Simulation summary

| crystal | system | functional | remark | favoured charge state with the Fermi level at the valence band edge of monoclinic HfO2 [e] | lowest-energy charge state with E_F at the CBM of monoclinic HfO2 [e] |
|---|---|---|---|---|---|
| V_O + 2 F near the m-HfO2(001)/a-SiO2 interface | z = 1.5 Å into m-HfO2, with z = 0 at interface 1 | DFT-HSE06 | one site in one model; shallow levels aren't counted | 0.00 | -1 |